Calculated properties

## hexagonal close-packed cesium
DFT (PBEsol) results
remark: doubtful
E − E_bcc: -8.09 meV atom⁻¹

## face-centered cubic molybdenum
PET-MAD-S 1.6 (machine-learned potential) results
E − E_bcc: 496.2 meV atom⁻¹